DFT results

Formula & Symmetry & Case & Theory & Result \\
\hline
germanium(II) fluoride(001) & P2$_{1}$2$_{1}$2$_{1}$ & top layer F, then Ge & r2SCAN+rVV10 & outer atoms move out from slab middle (F) -0.44 Å \\
Zr5Ge1.5Ga1.5 & P63/mcm & random alloy & r2SCAN & volume 20.1 Å³/atom \\